hybrid DFT (HSE06) gives Ga6 N1 P5 in Pmm2, no. 25 a calculated band gap of 1.0 eV.
DFT (PBEsol) predicts that Al1 N3 Sc1 Y1 in P3m1, no. 156 (uniaxially strained by -1.6% along [1-100]) has a calculated E_g^dir of 1.380 eV.
hybrid DFT (HSE06) predicts that Al1 La1 O8 Ta2 in Imm2, no. 44 has a V/N of 13 Å3/atom.
hybrid DFT (HSE06) gives Cu1 Ir3 Y2 in R-3m, no. 166 a calculated band gap of 0.0 eV.
DFT (r2SCAN) gives Ag2 Ba2 La2 S5 Se1 in Cm, no. 8 (lattice fixed to that of Sr2La2Ag2SeS5) (remark: without LO-TO splitting) a highest-frequency Γ mode without LO–TO splitting of 298 cm⁻¹.
DFT (PBEsol) predicts that NiSi2 in Fm-3m (+3.6% biaxial strain in the (111) plane) has a basal-plane ρλ of 10.57 10⁻¹⁶ Ω m², a ρ × λ parallel to the c axis of 14.15 10⁻¹⁶ Ω m², an energy difference ΔE with respect to the unstrained lattice of 27.56 meV atom⁻¹ and an average in-plane normal stress (+ tensile, − compressive) of 9.369 GPa.
DFT (PBEsol) gives AlBN2 in Pmc21 (-2.4% biaxial strain in the (100) plane) an energy difference ΔE with respect to the unstrained lattice of 19.98 meV atom⁻¹ and an average in-plane normal stress (+ tensile, − compressive) of -16.74 GPa.
rev-vdW-DF2 gives Mo1 V6 W3 in Amm2, no. 38 a near-Fermi-level density of states (DOS, window half-width ≈ 0.2 eV) of 1.000 states/eV per atom.
DFT (PBEsol) predicts that Cu2 In1 Pd2 Sn1 in I4mm, no. 107 ((110) in-plane biaxial strain of +1.6%) has a V/N of 17 Å3/atom.
SevenNet-0 (machine-learned potential) gives In1 N1 Sc2 in R-3m, no. 166 a minimum optical phonon frequency ω_min at the Γ point (imaginary modes negative) of 79.34 cm⁻¹.
Stillinger-Weber (force field) gives Cd1 Hg3 Te4 in I-42m, no. 121 (applied [001]–[110] shear of +6.75%) an energy difference ΔE with respect to the unstrained lattice of 9.067 meV atom⁻¹ and a shear stress τ of 1.270 GPa.
hybrid DFT (HSE06) predicts that Ba1 La3 N3 O3 Sr2 in Cm, no. 8 has a calculated band gap of 2.5 eV.